compound  space group  functional  result
Tl<sub>2</sub>Mn<sub>2</sub>TiTe<sub>6</sub>  C2/m, #12  r2SCAN+rVV10  Tl 6s electron count per atom (filled states) 1.8; Tl 6s-band center vs. E<sub>F</sub> (occupied states) -5.26 eV; Tl 6p electron count per atom (filled states) 1.2; Mn 3d electron count per atom (filled states) 5.4; Mn 3d-band center vs. E<sub>F</sub> (occupied states) -3.44 eV; Ti 3d electron count per atom (filled states) 2.7
NbV<sub>6</sub>Mo<sub>12</sub>  P-1, #2  r²SCAN  Nb 4d electron count per atom (filled states) 4.3; Nb 4d-band center vs. E<sub>F</sub> (occupied states) -2.21 eV; V 3d electron count per atom (filled states) 3.8; V 3d-band center vs. E<sub>F</sub> (occupied states) -1.67 eV; Mo 4d electron count per atom (filled states) 5.3; Mo 4d-band center vs. E<sub>F</sub> (occupied states) -2.49 eV
LiSr<sub>3</sub>Be<sub>3</sub>(BO<sub>3</sub>)<sub>3</sub>F<sub>4</sub>  R3m, #160  r²SCAN  B 2p electron count per atom (filled states) 1.1; centre of gravity of the occupied B 2p states with respect to the top of the valence band -4.30 eV; O 2p electron count per atom (filled states) 5.0; centre of gravity of the occupied O 2p states with respect to the top of the valence band -2.59 eV; F 2p electron count per atom (filled states) 5.7; centre of gravity of the occupied F 2p states with respect to the top of the valence band -3.71 eV
La3RhSi2  Pnma  r²SCAN  La 5d electron count per atom (filled states) 2.1; La 5d-band center vs. E<sub>F</sub> (occupied states) -2.05 eV; La 4f electron count per atom (filled states) 0.2; La 4f-band center vs. E<sub>F</sub> (occupied states) -1.52 eV; Rh 4d electron count per atom (filled states) 8.3; Rh 4d-band center vs. E<sub>F</sub> (occupied states) -2.66 eV
CaBi(BF<sub>4</sub>)F<sub>6</sub>  P2<sub>1</sub>/c, #14  r²SCAN  F 2p electron count per atom (filled states) 5.6; centre of gravity of the occupied F 2p states with respect to the top of the valence band -1.47 eV
La<sub>2</sub>Ru<sub>4</sub>IrB<sub>4</sub>  Fmmm, #69  r²SCAN  La 5d electron count per atom (filled states) 2.0; La 5d-band center vs. E<sub>F</sub> (occupied states) -2.78 eV; La 4f electron count per atom (filled states) 0.2; La 4f-band center vs. E<sub>F</sub> (occupied states) -1.83 eV; Ru 4d electron count per atom (filled states) 7.2; Ru 4d-band center vs. E<sub>F</sub> (occupied states) -2.54 eV
FrCu<sub>2</sub>ICl<sub>2</sub>  P2<sub>1</sub>/m, #11  r2SCAN+rVV10  Cu 3d electron count per atom (filled states) 9.8; centre of gravity of the occupied Cu 3d states with respect to the top of the valence band -1.24 eV; I 5p electron count per atom (filled states) 5.4; centre of gravity of the occupied I 5p states with respect to the top of the valence band -3.49 eV; Cl 3p electron count per atom (filled states) 5.7; centre of gravity of the occupied Cl 3p states with respect to the top of the valence band -3.64 eV
Rb<sub>2</sub>KSbCl<sub>6</sub>  P2<sub>1</sub>/c, #14  r2SCAN+rVV10  Sb 5p electron count per atom (filled states) 1.9; Cl 3p electron count per atom (filled states) 5.6; centre of gravity of the occupied Cl 3p states with respect to the top of the valence band -2.07 eV
MgCu<sub>2</sub>Zn<sub>2</sub>  R-3m, #166  r²SCAN  Cu 3d electron count per atom (filled states) 9.8; Cu 3d-band center vs. E<sub>F</sub> (occupied states) -3.43 eV; Zn 3d electron count per atom (filled states) 10; Zn 3d-band center vs. E<sub>F</sub> (occupied states) -7.75 eV
La<sub>2</sub>Sn<sub>2</sub>O<sub>7</sub> (lanthanum stannate)  Fd-3m, #227  r²SCAN  Sn 5p electron count per atom (filled states) 0.9; centre of gravity of the occupied Sn 5p states with respect to the top of the valence band -3.23 eV; O 2p electron count per atom (filled states) 4.9; centre of gravity of the occupied O 2p states with respect to the top of the valence band -1.70 eV
SrMo<sub>6</sub>Se<sub>4</sub>S<sub>4</sub>  P1, #1  r²SCAN  Mo 4d electron count per atom (filled states) 5.1; Mo 4d-band center vs. E<sub>F</sub> (occupied states) -2.54 eV; Se 4p electron count per atom (filled states) 4.5; Se 4p-band center vs. E<sub>F</sub> (occupied states) -3.38 eV; S 3p electron count per atom (filled states) 4.6; S 3p-band center vs. E<sub>F</sub> (occupied states) -3.69 eV
PbGaTeO6  P-31c  r²SCAN  Pb 6s electron count per atom (filled states) 1.5; Pb 6s-band center vs. E<sub>F</sub> (occupied states) -6.17 eV; Pb 6p electron count per atom (filled states) 0.9; Pb 6p-band center vs. E<sub>F</sub> (occupied states) -4.47 eV; Ga 4s electron count per atom (filled states) 0.5; Ga 4s-band center vs. E<sub>F</sub> (occupied states) -6.86 eV